First-principles data

At the DFT (r2SCAN) level, orthorhombic Au3NbTa (#63) shows a density of 16.50 g/cm³, a mean distance to the nearest neighbour of 2.874 Å, a lattice constant a of 4.112 Å, a lattice constant b of 20.61 Å, a lattice constant c of 4.109 Å and a mean distance from Nb to its 12 nearest neighbours of 2.895 Å.

According to r2SCAN+SOC, rhombohedral ZnRh2Ba2 (#166) (remark: doubtful) has a density of states within about 0.2 eV of the Fermi level of 0.601 states/eV per atom.

At the DFT-PBEsol level, trigonal Zr3CN2 (#164) shows a lowest optical phonon at the zone centre (negative if imaginary) of 140.8 cm⁻¹, a resistivity from phonons at 300 K (in the basal plane) of 13.74 μΩ cm, a resistivity from phonons at 300 K (along c) of 13.05 μΩ cm, an electron-phonon coupling constant λ of 0.590 and an electrons' mean free path at 300 K of 6.737 nm.

According to vdW-DF-C09, cubic PdNiMg2 (#225) has a density of states within about 0.2 eV of the Fermi level of 0.512 states/eV per atom and a mean Fermi velocity of 5.906 10⁵ m/s.

At the DFT-PBEsol level, tetragonal AlY2CaO (#123) shows a density of states within about 0.2 eV of the Fermi level of 0.406 states/eV per atom, a shear modulus (Hill average) of 57.44 GPa, a Young's modulus (Hill average) of 138.9 GPa, an elastic constant C11 of 163.9 GPa, an elastic constant C12 of 48.94 GPa and an elastic constant C13 of 38.10 GPa.

At the DFT (r2SCAN) level, orthorhombic CuPtCo (#44) (remark: without LO-TO splitting) shows a top optical phonon of 228 cm⁻¹.

At the rVV10 level, In2BiSbS2 (Cm) shows a volume of 30.5 Å³ per atom.

According to DFT (r2SCAN), orthorhombic ZnGeN2 (Pna21) (+2.25% biaxial strain in the (001) plane, other dimensions held) has an energy relative to the unstrained cell of 15.54 meV/atom and a mean in-plane stress, positive in tension of 9.260 GPa.

At the DFT (r2SCAN) level, trigonal FeLiO6Cl (#149) shows a lowest optical phonon at the zone centre (negative if imaginary) of 206.5 cm⁻¹.

At the WC level, tetragonal GaHf4Si (#97) shows a volume of 18.9 Å³ per atom.

At the r2SCAN+rVV10+SOC level, monoclinic HgN2 (#12) shows a volume of 22.2 Å³ per atom.

At the DFT (LDA) level, orthorhombic ordered In0.25Al0.75P0.75Sb0.25 (#25) shows a lowest optical phonon at the zone centre (negative if imaginary) of 61.78 cm⁻¹.

At the r2SCAN+D3(BJ) level, monoclinic C2H3CuClN (#11) shows a density of 2.369 g/cm³, a mean distance to the nearest neighbour of 1.341 Å, a lattice constant a of 3.564 Å, a lattice constant b of 6.252 Å, a lattice constant c of 8.821 Å and a β of the conventional cell of 92.55 °.

At the HSE12s level, tetragonal AgCd2Fe (#123) (+3% biaxial strain parallel to (001)) (remark: doubtful) shows an energy relative to the unstrained cell of 8.294 meV/atom and a mean in-plane stress, positive in tension of 2.077 GPa.

At the MS1 level, cubic Co2LiSi (#225) (constrained to the LiRh2Si lattice) shows a density of states within about 0.2 eV of the Fermi level of 0.394 states/eV per atom, a mean Fermi velocity of 5.386 10⁵ m/s and a largest spin moment on one atom of 0.000 μB.

According to DFT (r2SCAN), monoclinic ordered Ba0.5Sr0.5Pb2Te3 (#12) (under uniaxial strain of -1.2% in the [010] direction) (remark: without LO-TO splitting) has a top optical phonon of 142 cm⁻¹.